DFT results

Compound & Space group & Case & Method & Result \\
\hline
Ca2Nb2O7 & Fd-3m & holes & r2SCAN + SOC & Seebeck coefficient S at T = 300 K and doping concentration 1e+18 cm⁻³ 693 μV/K; Seebeck coefficient S at T = 300 K and doping concentration 1e+19 cm⁻³ 495 μV/K; Seebeck coefficient S at T = 300 K and doping concentration 1e+20 cm⁻³ 301 μV/K; Seebeck coefficient S at T = 300 K and doping concentration 1e+21 cm⁻³ 130 μV/K \\
Zr$_2$FePdSb$_2$ & I-42d & at 600 kelvin & DFT (r2SCAN) & median mean free path Λ of thermal energy carriers 24 nm; median heat-carrier speed 2.7 km s⁻¹; median relaxation time τ of the heat carriers 7.9 ps \\